With evGW0@r2SCAN, we obtain for CO2 in #136 (at 6 gigapascals) (remark: doubtful: the step to a band edge, which was taken from another method's bands, may not hold here) a calculated energy gap of 10.65 eV.
With HSE06@PBE, we obtain for Cd6SSe2Te3 in #6 a calculated energy gap of 1.18 eV.
Calculations on C24Cl16N2 in #14 with rVV10 yield a calculated energy gap of 1.38 eV.
With r2SCAN+SOC, we obtain for ZrFeSb in P63mc a calculated energy gap of 0.00 eV.
Calculations on ZrNi3Ge2Si2 in Pm (+1.8% shear strain between [010] and [100]) with MS0 yield a calculated energy gap of 0.00 eV.
Calculations on ZrSn2S4Se2 in #8 with HSE06+D3 yield a calculated energy gap of 1.21 eV.
With DFT-LDA, we obtain for In3Al4P4As3 in #160 (at 6 gigapascals) a calculated energy gap of 0.39 eV.
With MS2, we obtain for AlMn in P4/mmm (remark: not the ground state) a calculated energy gap of 0.00 eV.
Calculations on Pb4SSeTe2 in #99 with LAK yield a calculated energy gap of 0.77 eV.
With hybrid DFT (HSE06), we obtain for KCN5O2 in #9 a calculated energy gap of 4.33 eV.
Calculations on In5AlP6 in #6 (+2.25% biaxial strain parallel to (010), zero out-of-plane strain) with DFT (PBEsol) yield a calculated energy gap of 0.54 eV.
Calculations on Sr2SiTeSe3 in #11 with hybrid DFT (HSE06) yield a calculated energy gap of 2.41 eV.